LDA gives TaMo2 in #123 a density of states within about 0.2 eV of the Fermi level of 0.472 states/eV per atom.

PBEsol predicts that La4SnGe3 in Cm has a theoretical band gap of 0.00 eV.

HISS predicts that Cu2CdSiSeSTe2 in #1 has a mean electron effective mass of 0.17 m_e.

r2SCAN+rVV10 gives Lu2Ga2P2SbAs in P2 a formation energy of -0.60 eV/atom.

HSEsol gives Ti2In in Cmcm (-2.25% biaxial strain in the (001) plane, other dimensions held) a theoretical band gap of 0.00 eV.

WC gives MgZnGeSe4 in #82 a mean electron effective mass of 0.14 m_e.

HISS predicts that TaPt in P4/mmm has an elastic constant C13 of 170.9 GPa, an elastic constant C33 of 523.0 GPa, an elastic constant C44 of 176.9 GPa, a Poisson's ratio (Hill average) of 0.281, a longitudinal speed of sound in a polycrystal of 4.918 km/s and a transverse speed of sound in a polycrystal of 2.716 km/s.

PBEsol gives Mg2Cd4S3Se3 in #156 a formation energy of -0.84 eV/atom.

LDA predicts that In3Al2Sb2As3 in #160 has a theoretical band gap of 0.00 eV.

PET-OMat-S (machine-learned potential) predicts that Lu3Pd6AgAu2 in #12 has a volume of 17.5 Å³/atom.

r2SCAN predicts that CaMgSe2 in R3m has a volume of 23.4 Å³/atom.

HISS gives Be4Zn2S3Se3 in P3m1 a mean electron effective mass of 0.43 m_e.

r2SCAN predicts that ordered In0.25Al0.75N in #38 has a volume of 11.6 Å³/atom.

PBEsol gives SnSi7 in P-4m2 a volume of 21.6 Å³/atom.

PBEsol gives Zr2AuP in #38 a bulk modulus of 156 GPa.

r2SCAN+rVV10 gives ZrMo2Te6 in #162 a lowest optical phonon at the zone centre (negative if imaginary) of -46.61 cm⁻¹.